Calculated properties

Task: estimate the TASK result for near-interfacial H_i defect in an a-SiO2/a-InGaZnO4 stack (0.6 Å into the amorphous SiO2 from interface 2, bonded to 1 O at charge +1, bonded to 1 Si at charge -1) (remark: one site in one model; shallow levels aren't counted; its depth differs with its charge).
Answer: stable charge state at the a-InGaZnO4 VBM 1 e and equilibrium charge state at E_F = E_C in a-InGaZnO4 -1 e

Task: estimate the DFT (r2SCAN) result for an O vacancy with 2 N in place of 2 O beside it near the interface of amorphous Al2O3 on amorphous InGaZnO4 (0.4 Å into the amorphous Al2O3 from interface 2) (remark: one site in one model; shallow levels aren't counted; a nearby site is lower; a lower state of another sort isn't counted; the defect moves or rebonds away from this site; includes a wider rearrangement of the stack).
Answer: stable charge state at the a-InGaZnO4 VBM 4 e and equilibrium charge state at E_F = E_C in a-InGaZnO4 2 e

Q: What does TASK give for an O vacancy near the interface of amorphous HfO2 on amorphous InGaZnO4 (6.3 Å into the amorphous InGaZnO4 from interface 1, at a site bonded to 2 Ga + 1 In) (remark: one site in one model; shallow levels aren't counted; a nearby site is lower; a lower state of another sort isn't counted; includes a wider rearrangement of the stack; a lower structure may be missing)?
A: The stable charge state at the a-InGaZnO4 VBM is 2 e and the equilibrium charge state at E_F = E_C in a-InGaZnO4 is 0.00 e.